DFT results

With r2SCAN+rVV10, we obtain for CF$_2$(ads) on bare monoclinic-phase HfO$_2$(001) (coverage 0.95 per nm², reacted: split into CF (on Hf and O) and F (on Hf), 1 C-F bond opened) (remark: the surface is metastable, as it has a lower form) a shortest bond from adsorbate C to surface Hf of 2.43 angstrom, a shortest bond from adsorbate F to surface Hf of 2.12 angstrom and a shortest bond from adsorbate C to surface O of 1.24 angstrom.